* trigonal CaZn2F6 [#162], (10-10) face, outermost layer half a plane of CaF2, subsurface Zn, from the bulk band edges: HSE06 CBM depth below vacuum 2.2 eV
* alpha-MnMoO4, (110) face, outermost layer O, subsurface O and Mn2O4, from the bulk band edges: r2SCAN+U CBM depth below vacuum 3.2 eV
* tetragonal Cu2AlBSe4 [#82], (101) face, outermost layer Cu, subsurface Se, from the bulk band edges: HSE06 CBM depth below vacuum 3.0 eV
* monoclinic NaPb2IO6 [#14], (100) face, outermost layer half a plane of Na, subsurface O, from the bulk band edges: r2SCAN CBM depth below vacuum 1.7 eV
* tetragonal MgMnSe2 [#115], (100) face, outermost layer MnSe, subsurface MgSe, from the bulk band edges: HSE06 CBM depth below vacuum 3.3 eV
* orthorhombic GeSe2 [#43], (010) face, outermost layer half a plane of Se, subsurface Ge, from the bulk band edges: r2SCAN+rVV10 CBM depth below vacuum 4.7 eV
* tetragonal InGeSbO6 [#102], (110) face, outermost layer 2 O, subsurface O, from the bulk band edges: HSE06 CBM depth below vacuum 6.3 eV
* Ba5Sb4 [Cmce], (201) surface, ending in half a plane of Ba over Ba and 2 Sb, from the bulk band edges: HSE06 CBM depth below vacuum 2.5 eV
* tetragonal Sr2CaSbN [#123], (100) face, outermost layer half a plane of SrCaN, subsurface SrSb, from the bulk band edges: HSE06 CBM depth below vacuum 1.4 eV
* NiSb2O6 [P42/mnm], (110) surface, ending in 3 O over Ni2Sb4O6, from the bulk band edges: HSE06 CBM depth below vacuum 6.3 eV
* cubic ordered In0.75Ga0.25Sb [#215], (110) face, outermost layer InGaSb2, subsurface Sb, from the bulk band edges: HSE06 CBM depth below vacuum 4.5 eV
* orthorhombic Na2CuCrF7 [#62], (001) face, outermost layer 2 F, subsurface NaCr, from the bulk band edges: r2SCAN+U CBM depth below vacuum 4.5 eV
* BiMoO4F [C2/m], (001) surface, ending in O over Mo, from the bulk band edges: HSE06 CBM depth below vacuum 4.9 eV
* BaCu2S2 [Pnma], (210) surface, ending in Cu over Cu and Ba, from the bulk band edges: HSE06 CBM depth below vacuum 2.2 eV
* tetragonal Ca4GeSe5 [#79], (110) face, outermost layer CaSe, subsurface CaSe, CaSe and CaSe, from the bulk band edges: HSE06 CBM depth below vacuum 2.1 eV
* orthorhombic CsGaCl4 [#62], (100) face, outermost layer Cl, subsurface Cs, from the bulk band edges: HSE06 CBM depth below vacuum 1.9 eV